{"compound": "trigonal ordered Ga0.25Al0.75N", "space_group": "P3m1", "system": "under uniaxial strain of +1.6% in the [0001] direction", "method": "PBEsol", "frequency of the lowest Γ-point optical mode (negative values denote imaginary frequencies) [1/cm]": 128.7, "mean high-frequency relative permittivity": 4.873, "mean long-wavelength refractive index": 2.207, "birefringence n∥ − n⊥ relative to the optic axis": 0.055}
{"compound": "orthorhombic Ga4P2AsSb", "space_group": "Pmm2", "method": "GFN1-xTB (tight binding)", "frequency of the lowest Γ-point optical mode (negative values denote imaginary frequencies) [1/cm]": 44.59}